r2SCAN run on amorphous InGaZnO₄ generated with a cooling rate of 270 K/ps, In atom (bonded to 5 O at 2.09 to 2.19 Å), defect-free, melt-quenched sample 7 (remark: such values missed their lab check, which had only other elements; a learned potential made the glass) finished: quadrupole coupling C_Q of ¹¹⁵In = 219 MHz, field-gradient asymmetry η = 0.70